AlCo₂U₂ (100) surface (No. 127), 14.0 Å thick | DFT-PBEsol | E_vac − EF 3.09 eV
ZnCuNiRh (110) surface (No. 216), 10.2 Å thick | v2-sregTM | E_vac − EF 4.97 eV
BaNiSi, (001) film, about 8 Å thick (on the ordered crystal's own axes), with Ga for the outermost Si | hybrid DFT (HSE06) | E_vac − EF 3.79 eV
PdRhSrP₂ (100) surface (No. 119), 8.3 Å thick | OFR2 | E_vac − EF 3.61 eV
Mo2S2SeTe, P substituting for S (site 1 of 2) in a sheet, 1 in 12 | DFT (LDA) (remark: doubtful) | E_vac − EF 5.21 eV
Al₄Cu₅Ni (010) surface (No. 8), 6.1 Å thick | WC | E_vac − EF 4.49 eV
PtRhScMg (110) surface (No. 216), 4.5 Å thick | DFT (r2SCAN) (remark: doubtful) | E_vac − EF 4.01 eV
Sn₄Ni₂Ca₃ (010) surface (No. 12), 9.1 Å thick | DFT-PBEsol | E_vac − EF 3.89 eV
Ru₂NdGe₂ (100) surface (No. 139), 4.2 Å thick | r2SCAN+rVV10 | E_vac − EF 4.33 eV
Pt₅Fe (101̄0) surface (No. 189), 8.2 Å thick | DFT-PBEsol | E_vac − EF 5.41 eV
ZrSb (010) surface (No. 63), 15.6 Å thick | mTASK | E_vac − EF 4.15 eV
Al₅Cu₄Ni (110) surface (No. 123), 8.3 Å thick | hybrid DFT (HSE06) | E_vac − EF 4.64 eV
AlMgB₄ (112̄0) surface (No. 191), 9.1 Å thick | TASK | E_vac − EF 4.30 eV
ZnCaGe (112̄0) surface (No. 194), 6.4 Å thick | DFT (r2SCAN) | E_vac − EF 4.10 eV
In₂Ti₆O (101̄0) surface (No. 164), 20.3 Å thick | hybrid DFT (HSE06) | E_vac − EF 4.13 eV
CuRhMg₄ (100) surface (No. 97), 12.6 Å thick | DFT-PBEsol | E_vac − EF 3.48 eV
TiPdSi (Pnma), (001) surface, 14.7 Å film | r2SCAN+D3(BJ) | E_vac − EF 3.95 eV
NbHf₂Te₂ (No. 139), two-dimensional crystal, 1L | DFT (LDA) | E_vac − EF 4.11 eV
Co₂RhIr (100) surface (No. 119), 3.6 Å thick | HSEsol | E_vac − EF 4.72 eV
AlZnCa₆ (100) surface (No. 139), 10.5 Å thick | r2SCAN+rVV10 | E_vac − EF 3.01 eV
PtCo₂W (100) surface (No. 119), 5.5 Å thick | DFT (LDA) | E_vac − EF 5.18 eV
TiTaMo3 (Fmm2), (100) surface, 9.5 Å film | hybrid DFT (HSE06) | E_vac − EF 3.65 eV
La₃Ba (110) surface (No. 123), 7.9 Å thick | hybrid DFT (HSE06) | E_vac − EF 2.53 eV
GaZn₂Hf₂ (100) surface (No. 127), 6.4 Å thick | DFT-PBEsol | E_vac − EF 3.71 eV
Ta3In (P4/mmm), (110) surface, 4.8 Å film | DFT (r2SCAN) | E_vac − EF 4.81 eV
RuHf₂Si₂ (010) surface (No. 12), 8.0 Å thick | hybrid DFT (HSE06) | E_vac − EF 4.41 eV
SnZr₃N (100) surface (No. 63), 3.4 Å thick | DFT (LDA) | E_vac − EF 3.15 eV
CuHfSi₂ (100) surface (No. 129), 3.7 Å thick | DFT (r2SCAN) | E_vac − EF 4.02 eV
VSe₅ (No. 63), two-dimensional crystal, 2 monolayers | DFT (LDA) | E_vac − EF 4.61 eV
Al₂Zn₄Sc₃ (001) surface (No. 12), 14.5 Å thick | DFT-PBEsol | E_vac − EF 3.85 eV
MgCa₄Sr, slab model of the (110) surface, around 8 Å in thickness, indices relative to the ordered structure's axes, outermost Ca exchanged for Cd | rMS-RPBEl | E_vac − EF 2.87 eV
AlLaSi₂ (112̄0) surface (No. 164), 8.3 Å thick | DFT-PBEsol | E_vac − EF 3.60 eV